Compound, Case, Theory, Remark, Ionization potential [eV]
ZnH2O2, atomically thin sheet, r²SCAN, -, 4.03
TlBr, "atomically thin sheet, strained +3.2% along both in-plane axes", PBE, -, 5.68
PtSSe, atomically thin sheet, MS2, doubtful, 5.84
InGaSe2, "sheet, +4.8% biaxial strain in its plane", PBE, -, 5.71
MgPbO2, atomically thin sheet, LDA, doubtful, 5.32
GaTe, atomically thin sheet, HSE06, -, 5.72
BiSbCl6, atomically thin sheet, PBEsol, -, 7.13
ordered WSe1.75S0.25, atomically thin sheet, PBE0@PBE, doubtful, 5.63